First-principles data

[rev-vdW-DF2] amorphous SiO2 surface with 4.1 OH groups per nm², band of the symmetric C-H stretch of CH2 bonded to C and N (2 modes per cell) at the reacting site after the step O-H* + SiMe3(NEt2) → O-SiMe2(NEt2)* + CH4, cell area 1.5 nm² (remark: one small patch, and a learned potential made the glass; the product may have lower forms): mean bond distance of the stretching bonds = 1.106 Å